First-principles data

Formula & Space group & Case & Functional & Remark & Result & measured \\
\hline
IrBiO4 & P21/c & (001) surface plane, 7.3 Å film & HSE06 & - & calculated band gap 0.00 eV & - \\
cubic barium metastannate & Pm-3m & substitutional Na on the Sn site, 1 in 8 & HISS & - & calculated widest gap near the Fermi level 3.832 eV; calculated gap between filled and empty levels 0.000 eV; net spin moment of the cell 3 μB; largest spin moment on one atom 0.304 μB & undoped BaSnO3 (cubic perovskite, Pm-3m): band gap 2.99 eV (single crystal, 297 K, indirect, optical transmission) \\
La5Ag2Sb & I4/mcm & substitutional Cu on the Ag site, 1 in 8 & PBEsol & - & substitution energy 0.25 eV & - \\
HfS2 & R-3m & sheet, 1 layer & HSE06+D3 & - & ionization potential 7.01 eV & - \\
TiRu3P2 & Pmc21 & neutral Ru vacancy (site 2 of 3), 24-atom cell & HISS & - & density of states within about 0.4 eV of the Fermi level 0.299 states/eV per atom & - \\
Li4Sn2S5O & Cm & - & MACE-MPA-0+D3(BJ) (machine-learned potential) & - & shear modulus (Hill average) 16.48 GPa; Young's modulus (Hill average) 43.47 GPa; highest zone-centre vibration of the computed cell 492.5 cm⁻¹; energy of mixing from Li2SnO3 and Li2SnS3 in the Cmc21 structure 41.08 meV/atom; Poisson's ratio (Hill average) 0.319; longitudinal speed of sound in a polycrystal 4.451 km/s & - \\
ScTiP & P4/nmm & (101) surface plane, 13.1 Å film & PBEsol & - & surface energy 2.29 J/m2 & - \\
InGa5As3Sb3 & Pm & neutral Sb vacancy (next to 4 Ga), 24-atom cell, from the pure elements & LDA & doubtful: it includes the strain energy of another functional's geometry & formation energy 2.80 eV & - \\